orthorhombic Sc3In (Pmmn)
functional: r²SCAN
energy of formation: -0.34 eV/atom

hexagonal Sc2Zr3CSb3 (P63/mcm)
functional: r²SCAN
energy of formation: -0.94 eV/atom

tetragonal Na2Cu4OSe2 (I4/mmm)
functional: r2SCAN+rVV10
energy of formation: -0.55 eV/atom

Cu2BeI4 (I-4)
functional: r2SCAN+rVV10
energy of formation: -0.37 eV/atom

HfW3O8 (Pm), no spin
functional: r²SCAN
energy of formation: -2.47 eV/atom

U4Os7Ge6 (Im-3m)
functional: r²SCAN
energy of formation: -0.43 eV/atom

tetragonal Zn2VO(PO4)2 (I4cm)
functional: r2SCAN+U
energy of formation: -2.32 eV/atom

trirutile magnesium bismuthate
functional: r²SCAN
energy of formation: -1.39 eV/atom

tetragonal silver antimony telluride (I-42d)
functional: r2SCAN+rVV10
energy of formation: 0.11 eV/atom
experiment: AgSbTe2 (Fm-3m): formation enthalpy -44.5 kJ/mol (298 K, EMF)

hexagonal Mg2CuGa3 (P63/mmc)
functional: r²SCAN
energy of formation: -0.14 eV/atom

KCuFeSe2 (Cccm)
functional: r2SCAN+rVV10
energy of formation: -0.72 eV/atom

trigonal Na7SnAs (P3m1)
functional: PBE
energy of formation: -0.21 eV/atom

BaAu2Pb2 (I4/mmm), no spin
functional: r²SCAN
energy of formation: -0.49 eV/atom

cubic Ba2PbTiO6 (Fm-3m)
functional: PBE
energy of formation: -2.37 eV/atom

K5Co2S6 (C2/m)
functional: PBE
energy of formation: -0.80 eV/atom

tetragonal LiYScIr (P4/nmm)
functional: r²SCAN
energy of formation: -0.62 eV/atom